DFT results

At the r2SCAN+rVV10 level, a WN(0001)/rhombohedral GeTe(112̄0) junction shows a shortest interfacial contact distance of 2.49 Å and an interface dipole barrier of 0.556 eV.
According to r2SCAN+rVV10, a TiN(100)/RbTbS₂(101̄4) junction has a shortest interfacial contact distance of 2.49 Å and an interface dipole barrier of 0.282 eV.
At the r2SCAN+rVV10 level, a Pd(100)/cubic TaN(100) junction shows an interface separation energy of 3.61 J m-2, a shortest interfacial contact distance of 2.34 Å and a contact potential difference of 2.13 eV.
At the HSE06 with r2SCAN's spin-orbit shift level, a vertical MoTeS/PtSe₂ heterostructure of monolayers shows a calculated Eg(PtSe₂) of 1.74 eV and a calculated Eg(MoTeS) of 1.49 eV.